DFT results

In experiments on RuSe2 (Pa-3), the optical gap is 1.0 eV (298 K).
Task: estimate the hybrid DFT (HSE06) result for RuSe2 (Pnnm, orthorhombic).
Answer: theoretical band-gap energy 1.36 eV

Q: What does HSE06@PBE give for HfSSe (P3m1, trigonal)?
A: The theoretical width of the largest electronic gap close to E_F is 1.338 eV and the theoretical E_LUMO − E_HOMO is 1.338 eV.

Task: estimate the WC result for As_S in wurtzite MgS (x_As = 6.25%).
Answer: total magnetization of the cell 1 Bohr magnetons and largest local spin magnetic moment μ_spin 0.315 Bohr magnetons

Q: What does DFT (PBEsol) give for MgBi2O6 (P42/mnm)?
A: The V/N is 12.8 Å³/atom.